a short-circuited NiAl(001)/Zn0.67Mg0.33O(0001)/NiAl(001) capacitor with a wurtzite film and Al-terminated electrodes (8 cation planes thick, ordered alloy with zigzag chains of the rarer cation, CsCl-type NiAl strained to fit the film, single domain, at the interface that the polarization points toward) was studied in r2SCAN+rVV10 (remark: not checked against measurements; an interface reacted; the film reconstructed here), where its 2D density of Mg(film)···Al(electrode) close contacts equals 3.7 per nm², its shortest contact distance between film Mg and electrode Al atoms equals 2.99 Å and its average Mg–Al contact length (Mg in the film, Al in the electrode) equals 3.04 Å.